With r²SCAN+D3(BJ)-ATM, we obtain for a (11-20)-oriented surface of La2LuO6Sc (P-6m2) (film thickness 7.5 Å) an E_vac − E_CBM of 1.4 eV.

Calculations on a (100)-oriented surface of BaCuFSe (P4/nmm) (film thickness 4.2 Å) with vdW-DF2 yield an E_vac − E_CBM of 3.4 eV.

Calculations on a (101)-oriented surface of FSe2SrY (P4/nmm) (film thickness 7.8 Å) with HSE06 hybrid DFT yield an E_vac − E_CBM of 2.4 eV.

Calculations on a sheet of Br3Rh (C2/m) (1 ML) with r2SCAN meta-GGA yield an E_vac − E_CBM of 4.6 eV.

Calculations on a (101)-oriented surface of Ag2BeI4 (I-42m) (film thickness 16.7 Å) with HSE06 hybrid DFT yield an E_vac − E_CBM of 3.0 eV.

With DFT-LDA, we obtain for a (100)-oriented surface of Be2N2Sr (I4/mcm) (film thickness 11.2 Å) an E_vac − E_CBM of 3.3 eV.

With DFT-LDA, we obtain for a (110)-oriented surface of Ba2GeO2Te2 (P21/m) (film thickness 9.3 Å) an E_vac − E_CBM of 2.5 eV.

Calculations on a (100)-oriented surface of BiBrMgS2 (C2/m) (film thickness 18.9 Å) with vdW-DF-C09 yield an E_vac − E_CBM of 4.0 eV.

Calculations on the (100) surface of Cs3VO2S2 (Imm2) (9.8 Å film) with HISS yield an E_vac − E_CBM of 2.0 eV.

With HISS, we obtain for a sheet of S7Se3Sn3Zr2 (Cm) (2L) an E_vac − E_CBM of 5.2 eV.

Calculations on a (010)-oriented surface of BrHNa2O (P21/m) (film thickness 3.7 Å) with DFT-LDA yield an E_vac − E_CBM of 2.5 eV.

Calculations on the (100) surface of Rb3AuI2 (I4/mmm) (10.2 Å film) with r2SCAN meta-GGA yield an E_vac − E_CBM of 1.8 eV.

With r2SCAN meta-GGA, we obtain for a (010)-oriented surface of Cl6CsV (C2/m) (film thickness 17.2 Å) an E_vac − E_CBM of 6.4 eV.

With DFT (PBEsol), we obtain for a (110) film of C2Mg (t ≈ 14 Å, outermost C atoms replaced with Si) an E_vac − E_CBM of 4.0 eV.

With rSCAN, we obtain for the (11-20) surface of AlGaN2 (P3m1) (4.7 Å film) an E_vac − E_CBM of 3.8 eV.

Calculations on the (11-20) surface of Mg2CdHgSe4 (P3m1) (4.3 Å film) with HSEsol yield an E_vac − E_CBM of 3.5 eV.

Calculations on a (100)-oriented surface of BrF2K3 (Immm) (film thickness 6.4 Å) with WC yield an E_vac − E_CBM of 0.7 eV.

With HSE12+SOC, we obtain for a (11-20)-oriented surface of BiCsF6Hg (P312) (film thickness 12.5 Å) an E_vac − E_CBM of 2.4 eV.

Calculations on a sheet of BiBrSe with HSE06 hybrid DFT (remark: doubtful) yield an E_vac − E_CBM of 4.9 eV.

Calculations on a (11-20)-oriented surface of CaO6Ru2 (P-31m) (film thickness 5.2 Å) with r²SCAN+D3(BJ) yield an E_vac − E_CBM of 4.5 eV.

Calculations on a sheet of ordered W0.5Mo0.5SSe with r²SCAN+rVV10 (remark: doubtful) yield an E_vac − E_CBM of 3.7 eV.

With r2SCAN meta-GGA, we obtain for a (110)-oriented surface of Ba3Bi4Sc2 (C2/m) (film thickness 13.8 Å) an E_vac − E_CBM of 2.8 eV.

Calculations on a (110)-oriented surface of CuO6V2 (P-1) (film thickness 12.8 Å) with WC yield an E_vac − E_CBM of 7.4 eV.

Calculations on a sheet of PtSe4V (C2/m) (2L) with rVV10 yield an E_vac − E_CBM of 5.1 eV.

Calculations on the (010) surface of YTaN2O (Pmc21) (10.9 Å film) with r2SCAN meta-GGA yield an E_vac − E_CBM of 2.8 eV.

Calculations on a (11-20)-oriented surface of ordered In0.75Al0.25As0.5Sb0.5 (P3m1) (film thickness 10.9 Å) with DFT (PBEsol) yield an E_vac − E_CBM of 4.0 eV.

With r2SCAN meta-GGA, we obtain for a (010)-oriented surface of GaI5Na4 (C2/m) (film thickness 9.1 Å) an E_vac − E_CBM of 2.0 eV.

Calculations on a (010) film of AcLaS4 (about 8 Å thick (on the ordered crystal's own axes), with Lu for the outermost Ac) with HISS yield an E_vac − E_CBM of 3.0 eV.

With DFT (PBEsol), we obtain for the (110) surface of BaYNO (Pca21) (10.9 Å film) an E_vac − E_CBM of 1.0 eV.

With rVV10, we obtain for a sheet of AsSeCl (C2/m) (2 layers) an E_vac − E_CBM of 5.0 eV.

Calculations on a sheet of MgBrAt (C2/m) (2 layers) with DFT (PBEsol) yield an E_vac − E_CBM of 3.0 eV.

Calculations on a (100)-oriented surface of ordered Mg0.4Cd0.6S0.6Se0.4 (Imm2) (film thickness 6.2 Å) with HISS yield an E_vac − E_CBM of 3.4 eV.